Computed values

optB88-vdW//rev-vdW-DF2 run on Co(CH2CHCH2)(CO)3(ads) → Co(CH2CHCH2)(CO)2(ads) + CO(ads) on CoSi2(111) (Si termination, I precoverage 6.1 nm⁻²), in-plane cell area 1.49 nm² (remark: the same calculation in rev-vdW-DF2 missed its lab check on clean surfaces' barriers; the barrier may be far too high, as the path may not begin at the reactant's lowest pose; the layer rearranges into a higher form than its reference, and a lower one may exist; the search may have missed a lower arrangement of the layer; no saddle was found on the path; it binds differently on the clean surface) finished: highest energy along the proposed pathway minus the clean-surface value, both relative to the gas phase = 0.82 eV
r2SCAN+rVV10//rev-vdW-DF2 run on reaction AlH3(N(CH3)3)* → AlH3* + N(CH3)3* on Al/Ir-terminated IrAl(110) precovered with 9.8 F per nm², in-plane cell area 1.02 nm² (remark: the same calculation in rev-vdW-DF2 missed its lab check on clean surfaces' barriers; the layer has a lower arrangement that the search missed; the surface itself rearranges; counts from the reactant's rearranged layer; the search may have missed a lower arrangement of the layer; may include a further rebuilding of the surface; no saddle was found on the path; the clean surface's value is doubtful) finished: highest energy along the proposed pathway minus the clean-surface value, both relative to the gas phase = -1.27 eV